First-principles data

Q: What does r2SCAN+rVV10 with HSE06 band edges give for tetragonal MgF$_{2}$(110) on phase III KNO$_{3}$(11$\bar{2}$0)?
A: The valence band step from KNO$_{3}$ to MgF$_{2}$ is -1.92 eV and the conduction band step from KNO$_{3}$ to MgF$_{2}$ is 2.66 eV.

Q: What does r2SCAN+rVV10 with HSE06 band edges give for tetragonal SnO(001) on rhombohedral KErTe$_{2}$(0001) (remark: 4f levels left out)?
A: The valence band step from KErTe$_{2}$ to SnO is -0.730 eV and the conduction band step from KErTe$_{2}$ to SnO is -2.13 eV.

Task: estimate the r2SCAN+rVV10 with HSE06 band edges result for cubic CsF(100) on cubic Si(100), lattice match 3.
Answer: valence band step from Si to CsF -3.05 eV and conduction band step from Si to CsF 3.18 eV

Task: estimate the r2SCAN+rVV10 with HSE06 band edges result for tetragonal ZnSiAs$_{2}$(100) on cubic BaTe(100).
Answer: valence band step from BaTe to ZnSiAs$_{2}$ 0.381 eV and conduction band step from BaTe to ZnSiAs$_{2}$ 0.0316 eV

Task: estimate the r2SCAN+rVV10 with HSE06 band edges result for R-3m Cs2O(0001) on R3m KBrO3(11-20).
Answer: valence band step from KBrO$_{3}$ to Cs$_{2}$O 4.02 eV and conduction band step from KBrO$_{3}$ to Cs$_{2}$O 1.50 eV

Q: What does r2SCAN+rVV10 with HSE06 band edges give for rock-salt MgO(100) on trigonal Te(10$\bar{1}$0)?
A: The valence band step from Te to MgO is -1.79 eV and the conduction band step from Te to MgO is 4.49 eV.

Task: estimate the r2SCAN+rVV10 with HSE06 band edges result for P63mc GaN(10-10) on P42/nmc ZrO2(101), fit 2.
Answer: valence band step from ZrO$_{2}$ to GaN 2.05 eV and conduction band step from ZrO$_{2}$ to GaN -0.444 eV
Experimentally, the interface of GaN with ZrO2 has a valence band offset of 1 eV (GaN's edge is the higher, film, ZrO2 by atomic layer deposition, XPS) and a conduction band offset of 1.2 eV (ZrO2's edge is the higher, film, ZrO2 by atomic layer deposition, XPS).

Q: What does r2SCAN+rVV10 with HSE06 band edges give for trigonal CaMg$_{2}$As$_{2}$(0001) on rhombohedral Sb$_{2}$Te$_{3}$(0001)?
A: The valence band step from Sb$_{2}$Te$_{3}$ to CaMg$_{2}$As$_{2}$ is 0.560 eV and the conduction band step from Sb$_{2}$Te$_{3}$ to CaMg$_{2}$As$_{2}$ is 2.19 eV.

Q: What does r2SCAN+rVV10 with HSE06 band edges give for trigonal CaMg$_{2}$As$_{2}$(0001) on cubic Xe(111)?
A: The valence band step from Xe to CaMg$_{2}$As$_{2}$ is 4.93 eV and the conduction band step from Xe to CaMg$_{2}$As$_{2}$ is -0.201 eV.

Q: What does r2SCAN+rVV10 with HSE06 band edges give for cubic BaZrO$_{3}$(100) on cubic GeTe(100), lattice match 3?
A: The valence band step from GeTe to BaZrO$_{3}$ is -2.54 eV and the conduction band step from GeTe to BaZrO$_{3}$ is 1.86 eV.

Q: What does r2SCAN+rVV10 with HSE06 band edges give for cubic ZnS(100) on cubic Cu$_{3}$TaS$_{4}$(100), lattice match 2?
A: The valence band step from Cu$_{3}$TaS$_{4}$ to ZnS is 0.331 eV and the conduction band step from Cu$_{3}$TaS$_{4}$ to ZnS is 0.887 eV.

Q: What does r2SCAN+rVV10 with HSE06 band edges give for antifluorite Na$_{2}$O(110) on cubic AlP(110), lattice match 2?
A: The valence band step from AlP to Na$_{2}$O is -2.72 eV and the conduction band step from AlP to Na$_{2}$O is -1.39 eV.

Q: What does r2SCAN+rVV10 with HSE06 band edges give for cubic Ge(110) on tetragonal CuInS$_{2}$(110)?
A: The valence band step from CuInS$_{2}$ to Ge is 1.15 eV and the conduction band step from CuInS$_{2}$ to Ge is 0.635 eV.

Q: What does r2SCAN+rVV10 with HSE06 band edges give for cubic ErAuSn(100) on orthorhombic Rb$_{2}$S$_{5}$(001) (remark: 4f levels left out)?
A: The valence band step from Rb$_{2}$S$_{5}$ to ErAuSn is 1.23 eV and the conduction band step from Rb$_{2}$S$_{5}$ to ErAuSn is -1.50 eV.

Q: What does r2SCAN+rVV10 with HSE06 band edges give for orthorhombic RbO(011) on cubic AlP(100)?
A: The valence band step from AlP to RbO is 1.22 eV and the conduction band step from AlP to RbO is 2.45 eV.

Task: estimate the r2SCAN+rVV10 with HSE06 band edges result for cubic Cu$_{3}$TaSe$_{4}$(110) on pyroxene-type BiGaO$_{3}$(001).
Answer: valence band step from BiGaO$_{3}$ to Cu$_{3}$TaSe$_{4}$ 1.85 eV and conduction band step from BiGaO$_{3}$ to Cu$_{3}$TaSe$_{4}$ 1.30 eV

Task: estimate the r2SCAN+rVV10 with HSE06 band edges result for I4mm BaSrTi2O6(100) [perovskite (110)] on P21/c Pb2O3(100).
Answer: valence band step from Pb$_{2}$O$_{3}$ to BaSrTi$_{2}$O$_{6}$ -1.16 eV and conduction band step from Pb$_{2}$O$_{3}$ to BaSrTi$_{2}$O$_{6}$ 0.153 eV

Q: What does r2SCAN+rVV10 with HSE06 band edges give for cubic AlP(100) on tetragonal Cu$_{2}$ZnSiTe$_{4}$(001)?
A: The valence band step from Cu$_{2}$ZnSiTe$_{4}$ to AlP is -0.860 eV and the conduction band step from Cu$_{2}$ZnSiTe$_{4}$ to AlP is 0.527 eV.

Task: estimate the r2SCAN+rVV10 with HSE06 band edges result for cubic PbSe(100) on tetragonal ZnF$_{2}$(100).
Answer: valence band step from ZnF$_{2}$ to PbSe 4.68 eV and conduction band step from ZnF$_{2}$ to PbSe -1.16 eV

Q: What does r2SCAN+rVV10 with HSE06 band edges give for trirutile MgSb$_{2}$O$_{6}$(001) on tetragonal MgF$_{2}$(100), lattice match 2?
A: The valence band step from MgF$_{2}$ to MgSb$_{2}$O$_{6}$ is 2.18 eV and the conduction band step from MgF$_{2}$ to MgSb$_{2}$O$_{6}$ is -4.18 eV.

Q: What does r2SCAN+rVV10 with HSE06 band edges give for scheelite-type HfGeO$_{4}$(001) on tetragonal K$_{2}$PdCl$_{4}$(001)?
A: The valence band step from K$_{2}$PdCl$_{4}$ to HfGeO$_{4}$ is -3.36 eV and the conduction band step from K$_{2}$PdCl$_{4}$ to HfGeO$_{4}$ is -0.165 eV.

Q: What does r2SCAN+rVV10 with HSE06 band edges give for cubic AlP(110) on cubic FeSi(110)?
A: The valence band step from FeSi to AlP is -0.923 eV and the conduction band step from FeSi to AlP is -0.114 eV.

Q: What does r2SCAN+rVV10 with HSE06 band edges give for monoclinic Nb$_{2}$O$_{5}$(100) on wurtzite-derived Mg$_{2}$PN$_{3}$(100)?
A: The valence band step from Mg$_{2}$PN$_{3}$ to Nb$_{2}$O$_{5}$ is -1.84 eV and the conduction band step from Mg$_{2}$PN$_{3}$ to Nb$_{2}$O$_{5}$ is -2.88 eV.

Q: What does r2SCAN+rVV10 with HSE06 band edges give for ilmenite-type CaSnO$_{3}$(01$\bar{1}$2) on tetragonal HfO$_{2}$(101)?
A: The valence band step from HfO$_{2}$ to CaSnO$_{3}$ is -0.495 eV and the conduction band step from HfO$_{2}$ to CaSnO$_{3}$ is -2.00 eV.

Q: What does r2SCAN+rVV10 with HSE06 band edges give for tetragonal MgF$_{2}$(100) on rhombohedral KBrO$_{3}$(11$\bar{2}$0)?
A: The valence band step from KBrO$_{3}$ to MgF$_{2}$ is -2.23 eV and the conduction band step from KBrO$_{3}$ to MgF$_{2}$ is 2.62 eV.

Q: What does r2SCAN+rVV10 with HSE06 band edges give for I-4 ZnIn2Se4(100) on Amm2 BaTiO3(100)?
A: The valence band step from BaTiO$_{3}$ to ZnIn$_{2}$Se$_{4}$ is 0.228 eV and the conduction band step from BaTiO$_{3}$ to ZnIn$_{2}$Se$_{4}$ is -1.47 eV.

Task: estimate the r2SCAN+rVV10 with HSE06 band edges result for sulvanite-type Cu$_{3}$TaTe$_{4}$(110) on tetragonal CuInS$_{2}$(101).
Answer: valence band step from CuInS$_{2}$ to Cu$_{3}$TaTe$_{4}$ 0.158 eV and conduction band step from CuInS$_{2}$ to Cu$_{3}$TaTe$_{4}$ 0.602 eV

Task: estimate the r2SCAN+rVV10 with HSE06 band edges result for monoclinic As$_{2}$Te$_{3}$(001) on rhombohedral Ba$_{2}$PCl(0001).
Answer: valence band step from Ba$_{2}$PCl to As$_{2}$Te$_{3}$ -0.153 eV and conduction band step from Ba$_{2}$PCl to As$_{2}$Te$_{3}$ -1.30 eV

Q: What does r2SCAN+rVV10 with HSE06 band edges give for P63/mmc AgAlO2(10-10) on I-42d CuInS2(101)?
A: The valence band step from CuInS$_{2}$ to AgAlO$_{2}$ is -1.53 eV and the conduction band step from CuInS$_{2}$ to AgAlO$_{2}$ is 0.162 eV.

Task: estimate the r2SCAN+rVV10 with HSE06 band edges result for cubic InAs(111)A on hexagonal WSe$_{2}$(0001).
Answer: valence band step from WSe$_{2}$ to InAs 0.725 eV and conduction band step from WSe$_{2}$ to InAs -0.400 eV

Task: estimate the r2SCAN+rVV10 with HSE06 band edges result for Pm-3m Ca3SnO(110) on Fm-3m LiI(110), fit 2.
Answer: valence band step from LiI to Ca$_{3}$SnO 4.73 eV and conduction band step from LiI to Ca$_{3}$SnO 0.00486 eV

Task: estimate the r2SCAN+rVV10 with HSE06 band edges result for pyrochlore La$_{2}$Zr$_{2}$O$_{7}$(110) on tetragonal BaSe$_{3}$(100).
Answer: valence band step from BaSe$_{3}$ to La$_{2}$Zr$_{2}$O$_{7}$ -1.63 eV and conduction band step from BaSe$_{3}$ to La$_{2}$Zr$_{2}$O$_{7}$ 2.06 eV